Crystal  System  Functional  Remark  Average Bader charge per cation in cation layer 1 from the higher-E_vac surface [e]  Average Bader charge per cation in cation layer 2 from the higher-E_vac surface [e]  Average Bader charge per cation in cation layer 3 from the higher-E_vac surface [e]  Average Bader charge per cation in cation layer 4 from the higher-E_vac surface [e]  Average Bader charge per cation in cation layer 5 from the higher-E_vac surface [e]  Average Bader charge per cation in cation layer 6 from the higher-E_vac surface [e]
nonpolar o-phase (Pbcn) Hf0.5Zr0.5O2 (100) film with 6 layers of metal ions and vacuum on both sides  indices for lattice parameters 4.9, 5.7 and 5.2 Å, cation planes alternately Hf and Zr, ε_biaxial = -3%, pristine surfaces  r²SCAN+rVV10  not checked against measurements; it may have no barrier to the lower form; only metastable  2.59  2.66  2.66  2.67  2.66  2.56